Calculated properties

Formula; Case; Method; Remark; Result
HfO2:La,Ta (12.5 and 12.5 cat%, respectively) in the monoclinic P21/c phase; stress-free, one quasi-random Hf24La4Ta4O64 cell; r2SCAN; not checked against measurements; "shortest lattice parameter of the pseudocubic cell 5.174 Å; intermediate-length cell edge in the pseudocubic setting 5.256 Å; pseudocubic long-axis length 5.339 Å"
bare ruthenium(0001); "reaction CoCp(CO)2 → Co(C5H5)(CO)* + CO* (CoCp(CO)2 = dicarbonyl(cyclopentadienyl)cobalt) at a full inhibitor layer of butanethiol (bound by BuSH → C4H9S* + ½ H2; 5.7 per nm²), 1.57 nm² cell, gas at 10 Pa"; transition-state theory on rev-vdW-DF2//r²SCAN+rVV10; "not checked against measurements; a spectator ligand has slipped on or left its metal; the inhibitors move aside, over an unknown barrier; the product can fall back, so it assumes a further step that takes 1 s; the top may be a constrained point on the way into the layer; with estimated vibrations"; "log10(r_net / s⁻¹) per site at 150 °C, competing reactions neglected -40.2; log10(r_net / s⁻¹) per site at 250 °C, competing reactions neglected -35.3; log10(r_net / s⁻¹) per site at 350 °C, competing reactions neglected -32.0"
isolated Rh adatom at an Cu-alloyed A-type step edge on Rh(111) (Cu in alternate edge sites); -; transition-state theory on PBEsol; "the same calculation in r2SCAN+rVV10 missed its lab check on barriers; the added element's arrangement is assumed"; "terrace site-to-site jump frequency per path at 25 °C 1.5e+09 s⁻¹; terrace site-to-site jump frequency per path at 100 °C 6.5e+09 s⁻¹; terrace site-to-site jump frequency per path at 250 °C 3.6e+10 s⁻¹; terrace site-to-site jump frequency per path at 400 °C 9.2e+10 s⁻¹"
H⁻ + CF3CF2CHOH⁺ ion-pair channel of gas-phase C2F5CH2OH under electron impact; parent molecule: 2,2,3,3,3-pentafluoro-1-propanol; PBE0-D3(BJ)//ωB97X-D3(BJ); not checked against measurements; minimum energy thermochemically required for the reaction at 0 K 11.49 eV
α-quartz SiO2(0001) with 9.7 OH per nm², all in geminal Si(OH)2 pairs; etch step (*O)2Si(OH)2 + HF(g) + HF(g) → (*O)SiF(OH)2 + *OH + HF(g) (HF breaking the Si-O back bond, with a second HF as the proton's relay), 1.44 nm² cell; HSE06-D3(BJ)//r²SCAN+rVV10; not checked against measurements; "E_coads of both molecules before reaction (negative if bound) -1.11 eV; ΔE_rxn (separated reactants → separated products) 0.51 eV; best-site net reaction energy including product desorption, relative to the separated reactants -0.12 eV; reaction energy from the separated reactants to the adsorbed products, before desorption 0.13 eV"
non-crystalline In–Ga–Zn oxide with [In]:[Ga]:[Zn] = 3:1:2; "O atom (bonded to 4 In; 2.69 Å from the defect) at interstitial H (charge -1; as a hydroxyl; nearest metals Zn at 2.4 Å, Zn at 2.4 Å, In at 2.6 Å, In at 2.7 Å and In at 2.9 Å)"; LAK on r²SCAN geometries; "such values missed their lab check; a learned potential made the glass; the structure isn't a minimum in HSE06; it may ionize in a larger cell; metals trap two of the electrons, and in HSE06 such forms are almost never as stable as charge +1; includes a lasting rearrangement of the glass"; nuclear quadrupole coupling constant C_Q of ¹⁷O 2.70 MHz
a-InGaZnO4 model prepared by cooling at 3 K/ps; In atom (bonded to 7 O at 2.14 to 2.43 Å), defect-free, quenched sample 2; LAK on r²SCAN geometries; "such values missed their lab check, which had only other elements; a learned potential made the glass; the sign means little, as η is near 1"; indium-115 quadrupolar coupling C_Q -145 MHz
fluorinated (-111)-oriented slab of monoclinic HfO2 with 18.3 × 10¹⁴ fluorine atoms per cm²; "ligand transfer F* + TiCl4 → Cl* + TiFCl3, which hands Cl to a top Hf atom (originally bonded to 5 F and 3 O; already with 1 Cl in place of as many F), 1.31 nm² cell"; ωB97M-V//r²SCAN+rVV10; "not checked against measurements; the starting surface has a lower form; the surface is metastable, as it has a lower form"; "pre-reaction adsorption energy, negative for a bound state -0.70 eV; reaction energy from the separated reactants to the adsorbed products, before desorption -0.36 eV"